crystal  space group  system  theory  result
NaLiS2  P63/mmc  +3% biaxial strain in the (0001) plane  revTPSS  strain energy Es 7.556 meV atom⁻¹; average of the two in-plane principal stresses (tension taken as positive) 2.131 GPa
orthorhombic ordered Zr₀.₂₅Ti₀.₇₅O₂  No. 21  under uniaxial strain of -1% in the [001] direction  DFT-PBE  calculated band-gap energy 2.3 eV
orthorhombic bismuth phosphate (BiPO₄)  No. 63  pressurized to 6 GPa  DFT-PBEsol  first-shell P bond distance (max.) 1.547 Å; change in cell volume -5.578 %
hexagonal Se6 Si1 W6 Zn1  No. 174  -  GFN1-xTB (tight binding)  density of states N(E) averaged over approximately EF ± 0.4 eV 0.104 states/eV per atom